At the DFT (r2SCAN) level, BaGeOF4 [Pbcm, no. 57] shows a field gradient Vzz (Ba) of -5.84 ×10²¹ V/m², a field gradient's asymmetry (Ba) of 0.64, a quadrupole coupling size (Ba) of 33.3 MHz, a highest NQR line (Ba) of 17.8 MHz, a field gradient Vzz (Ge) of 5.31 ×10²¹ V/m² and a field gradient's asymmetry (Ge) of 0.60.
At the DFT (r2SCAN) level, HfP2 (hafnium diphosphide) [Pnma, no. 62] shows a field gradient Vzz (Hf) of -5.61 ×10²¹ V/m², a field gradient's asymmetry (Hf) of 0.69, a quadrupole coupling size (Hf) of 457 MHz and a highest NQR line (Hf) of 92.9 MHz.
According to r2SCAN+rVV10, C19H15NO3S [P-1] has a field gradient Vzz (N) of -3.63 ×10²¹ V/m², a field gradient's asymmetry (N) of 0.73, a quadrupole coupling size (N) of 1.79 MHz, a highest NQR line (N) of 1.67 MHz, a field gradient Vzz (S) of -28.7 ×10²¹ V/m² and a field gradient's asymmetry (S) of 0.59.
According to DFT (r2SCAN), Nb2La3P2N4 [I4/mmm, no. 139] has a field gradient Vzz (N) of 2.95 ×10²¹ V/m², a field gradient's asymmetry (N) of 0.33, a quadrupole coupling size (N) of 1.46 MHz and a highest NQR line (N) of 1.21 MHz.
According to r2SCAN+rVV10, WTaS4 [Amm2, no. 38] has a field gradient Vzz (Ta) of -14.6 ×10²¹ V/m², a field gradient's asymmetry (Ta) of 0.10, a quadrupole coupling size (Ta) of 1121 MHz, a highest NQR line (Ta) of 240 MHz, a field gradient Vzz (W) of -15.8 ×10²¹ V/m² and a field gradient's asymmetry (W) of 0.13.
According to DFT (r2SCAN), GaZnAu3Cu [P2_1/m, no. 11] has a field gradient Vzz (Cu) of -1.10 ×10²¹ V/m², a field gradient's asymmetry (Cu) of 0.59, a quadrupole coupling size (Cu) of 5.86 MHz, a highest NQR line (Cu) of 3.10 MHz, a field gradient Vzz (Zn) of 2.39 ×10²¹ V/m² and a field gradient's asymmetry (Zn) of 0.19.
At the DFT (r2SCAN) level, RuCa2H6 [Fm-3m, no. 225] shows a field gradient Vzz (Ca) of 0.00 ×10²¹ V/m², a field gradient Vzz (Ru) of 0.00 ×10²¹ V/m², a field gradient Vzz (H) of 0.87 ×10²¹ V/m², a field gradient's asymmetry (H) of 0.00, a quadrupole coupling size (H) of 0.060 MHz and a highest NQR line (H) of 0.045 MHz.
At the DFT (r2SCAN) level, Al2Ga6Zn [P-6m2, no. 187] shows a field gradient Vzz (Al) of 0.78 ×10²¹ V/m², a field gradient's asymmetry (Al) of 0.00, a quadrupole coupling size (Al) of 2.77 MHz and a highest NQR line (Al) of 0.831 MHz.
At the DFT (r2SCAN) level, κ-Mo4Hf9Ge shows a field gradient Vzz (Ge) of -5.55 ×10²¹ V/m², a field gradient's asymmetry (Ge) of 0.00, a quadrupole coupling size (Ge) of 26.3 MHz and a highest NQR line (Ge) of 4.38 MHz.
According to DFT (r2SCAN), Ga4PtNiY2 [Amm2, no. 38] has a field gradient Vzz (Ni) of 3.08 ×10²¹ V/m², a field gradient's asymmetry (Ni) of 0.48, a quadrupole coupling size (Ni) of 12.1 MHz and a highest NQR line (Ni) of 6.25 MHz.
According to DFT (r2SCAN), ZnY2B2 [Cmmm, no. 65] has a field gradient Vzz (B) of -1.09 ×10²¹ V/m², a field gradient's asymmetry (B) of 0.39, a quadrupole coupling size (B) of 1.07 MHz and a highest NQR line (B) of 0.546 MHz.
At the r2SCAN+rVV10 level, Al2Cs2Si3S10 [Fdd2, no. 43] shows a field gradient Vzz (Cs) of 2.97 ×10²¹ V/m², a field gradient's asymmetry (Cs) of 0.37, a quadrupole coupling size (Cs) of 0.246 MHz, a highest NQR line (Cs) of 0.052 MHz, a field gradient Vzz (Al) of 1.01 ×10²¹ V/m² and a field gradient's asymmetry (Al) of 0.54.
According to r2SCAN+rVV10, PdYBaSe3 [P2_1/m, no. 11] has a field gradient Vzz (Ba) of -3.62 ×10²¹ V/m², a field gradient's asymmetry (Ba) of 0.82, a quadrupole coupling size (Ba) of 20.6 MHz, a highest NQR line (Ba) of 11.4 MHz, a field gradient Vzz (Y) of 1.60 ×10²¹ V/m² and a field gradient's asymmetry (Y) of 0.24.
At the DFT (r2SCAN) level, La2AgAl3 [Cm] shows a field gradient Vzz (Ag) of 4.95 ×10²¹ V/m² and a field gradient's asymmetry (Ag) of 0.74.
At the r2SCAN+rVV10 level, SrFrSb [P4/nmm, no. 129] shows a field gradient Vzz (Sb) of 3.99 ×10²¹ V/m², a field gradient's asymmetry (Sb) of 0.00, a quadrupole coupling size (Sb) of 52.4 MHz and a highest NQR line (Sb) of 15.7 MHz.
At the r2SCAN+U level, Fe2MgBa2B2P4O18 [P1, no. 1] shows a field gradient Vzz (Mg) of 1.87 ×10²¹ V/m², a field gradient's asymmetry (Mg) of 0.83, a quadrupole coupling size (Mg) of 9.02 MHz and a highest NQR line (Mg) of 2.45 MHz.